Calculated properties

HSE06-D3(BJ)//r2SCAN+rVV10 with a ωB97M-V cluster correction gives the etch step (*Si)2(*SiH)SiCl + Cl2(g) → (*Si)2SiCl2 + *SiHCl (Cl2 breaking the Si-Si dimer bond) on Si(100)-(2×1):H with one H on each dimer atom (1.18 nm² cell) (remark: not checked against measurements) an adsorption energy of the unreacted molecule (negative = exothermic) of -0.28 eV and a reaction energy ΔE_r from the isolated reactants to the product of -3.55 eV. HSE06-D3(BJ)//r2SCAN+rVV10 gives the ligand transfer F* + Si(CH3)4 → CH3* + SiF(CH3)3, which hands CH3 to the added Al atom (originally bonded to 5 F) on α-AlF3(01-12) with one added AlF3 unit (1.92 nm² cell) (remark: not checked against measurements) an adsorption energy of the unreacted molecule (negative = exothermic) of -0.88 eV, a reaction energy before product desorption, relative to the separated reactants of -1.01 eV and a reaction energy ΔE = E(separated products) − E(separated reactants), lowest-energy surface structure found of 0.16 eV. HSE06-D3(BJ)//r2SCAN+rVV10 predicts that the etch step (*Ge)(*Si)SiCl2 + Cl(g) → (*Si)SiCl3 + *Ge• (Cl• breaking the Si-Ge back bond, from the Si side; once the site has reacted with 1 Cl2) on Si₀.₅Ge₀.₅(100)-(2×1), with one Cl on each dimer atom (1.22 nm² cell) (remark: not checked against measurements; includes the strain of a crowded layer; one random arrangement of the alloy; without the halogen atom's spin-orbit coupling) has an adsorption energy of the unreacted molecule (negative = exothermic) of -0.28 eV. RPBE//r2SCAN+rVV10 predicts that the reaction N-H* + GaMe3 → N-GaMe2* + CH4 (first ligand exchange) on β-Si₃N₄(0001) with mixed NH₂ (6.0 per nm²) and NH (6.0 per nm²) termination (1.50 nm² cell) (remark: not checked against measurements) has a precursor-state adsorption energy before reaction (negative = bound) of -0.09 eV, an overall reaction energy, from separated reactants to separated products of -0.48 eV, a reaction energy ΔE, separated reactants → adsorbed products (before desorption) of -0.32 eV and a product desorption energy of -0.15 eV. r2SCAN+rVV10 gives the reaction B(CH3)3(g) → B(CH3)2* + CH3* (dissociative adsorption; B(CH3)2 goes to the C atom and CH3 to the Si atom) at two bonded surface atoms (bare Si and bare C) on otherwise H-covered (112̄0) surface of 4H-SiC (1.07 nm² cell) (remark: not checked against measurements) a precursor-state adsorption energy before reaction (negative = bound) of -0.46 eV and an overall reaction energy, from the separated reactants to the product of -2.08 eV. r2SCAN+rVV10 predicts that the etch step SF6(g) → F (on 1 Pd) + F (on 3 Pd) + SF4 (on 1 Pd), where the SF4 is held only through its F, with no bond from its S to the surface (SF6 breaking its S-F bond) on bare Pd(111) (1.05 nm² cell) (remark: not checked against measurements; r2SCAN+rVV10's magnetism here may be an artefact) has an adsorption energy of the unreacted molecule (negative = exothermic) of -0.33 eV and a reaction energy ΔE_r from the isolated reactants to the product of -0.86 eV. HSE06-D3(BJ)//r2SCAN+rVV10 gives the etch step (*O)SiF3 + FNO(g) → *ONO + SiF4(g) (FNO breaking the last Si-O back bond; once the site has reacted with 2 HF) on amorphous SiO₂ surface bearing 4.1 OH per square nanometer (at the Si that starts bonded to F at 1.56, F at 1.57, F at 1.57 and O at 1.60 Å, whose 1.60 Å bond breaks, 1.45 nm² cell) (remark: not checked against measurements; one patch of a glass that a learned potential made; one site of one small amorphous model; the surface is metastable, as it has a lower form) an adsorption energy of the pre-reaction complex (negative if exothermic) of -0.33 eV, an energy of the separated products relative to the separated reactants of 0.03 eV, an energy of the adsorbed products relative to the separated reactants of -0.03 eV and a desorption energy of the gas-phase product of 0.06 eV. RPBE//r2SCAN+rVV10 gives the reaction NH3(g) → NH2* + H* (dissociative adsorption) at neighbouring atoms of two dimers in one row (bare Ge and bare Ge) on bare germanium (001) wafer surface, 2×1 reconstructed (2.56 nm² cell) (remark: not checked against measurements) a precursor-state adsorption energy before reaction (negative = bound) of -0.65 eV and an overall reaction energy, from the separated reactants to the product of -0.14 eV. ωB97M-V//r2SCAN+rVV10 gives the reaction O-H* + SiMe3(NMe2) → O-SiMe3* + HNMe2 (first ligand exchange) on hydroxylated monoclinic ZrO2(-111), with 4.5 bridging OH per nm² (1.33 nm² cell) (remark: not checked against measurements) a precursor-state adsorption energy before reaction (negative = bound) of -0.89 eV, an overall reaction energy, from separated reactants to separated products of -1.06 eV, a reaction energy ΔE, separated reactants → adsorbed products (before desorption) of -1.54 eV and a product desorption energy of 0.49 eV. ωB97M-V//r2SCAN+rVV10 predicts that the reaction In(CH3)3(g) + H* → In(CH3)2* + CH4(g) (exchange with a surface group; the molecule's C atom bonds to the surface group's H atom, and the rest of the molecule stays on the surface) at a surface N adatom on H-covered GaN(0001)-2×2 with N adatoms (1.05 nm² cell) (remark: not checked against measurements) has a precursor-state adsorption energy before reaction (negative = bound) of -0.92 eV, an overall reaction energy, from separated reactants to separated products of -0.79 eV, a reaction energy ΔE, separated reactants → adsorbed products (before desorption) of -1.10 eV and a product desorption energy of 0.30 eV. HSE06-D3(BJ)//r2SCAN+rVV10 gives the ligand transfer F* + HI → I* + HF, which hands I to a top Hf atom (originally bonded to 5 F and 3 O) on m-HfO₂(1̄11) fluorinated to 18.3 F per nm² (1.31 nm² cell) (remark: not checked against measurements; the starting site has a lower form; the surface is metastable, as it has a lower form) an adsorption energy of the unreacted molecule (negative = exothermic) of -0.46 eV, a net reaction energy including product desorption, relative to the separated reactants of 0.38 eV, a reaction energy before product desorption, relative to the separated reactants of 0.07 eV and an E_des of the gaseous product of 0.31 eV. HSE06-D3(BJ)//r2SCAN+rVV10 gives the ligand transfer F* + NbCl5 → Cl* + NbFCl4, which hands Cl to a top Zn atom (originally bonded to 4 F and 1 O) on fluorinated wurtzite ZnO(10-10), with 11.9 F per nm² (1.34 nm² cell) (remark: not checked against measurements; a ligand has nearly transferred in the adsorbed state; the surface is metastable, as it has a lower form) an adsorption energy of the unreacted molecule (negative = exothermic) of -1.67 eV.